Simulation summary

Formula & Symmetry & Theory & Fractional change in magnetic moment per fractional change in volume & Bulk modulus B [GPa] \\
\hline
FeNi6Pd & P4/mmm & r2SCAN & 0.60 & 208 \\
Sc5HfC4 & C2/m & r2SCAN & 0.23 & 118 \\
La1 Sr5 & Amm2 & r2SCAN & 0.27 & 13.7 \\
Fe1 Mn1 Si1 & P-62m & r2SCAN & 0.66 & 169 \\
ScCo4Al3 & P4/mmm & r2SCAN & 4.93 & 141 \\
Al1 Ga2 Ni1 Pt2 Ti3 & Amm2 & r2SCAN & 0.11 & 167 \\
Hf1 Nb1 V4 & F-43m & r2SCAN & 6.78 & 159 \\
MnAuZn & P-62m & r2SCAN & 0.30 & 109 \\
Fe2 V3 W1 & Cmmm & r2SCAN & 2.73 & 162 \\
Ni2 Se2 Tl1 & I4/mmm & r2SCAN & 0.78 & 46.8 \\
Ti4Co3Zn & Pmmm & r2SCAN & 2.09 & 147 \\
Gd5 O1 Sn3 & I4/mcm & r2SCAN & 0.01 & 67.3 \\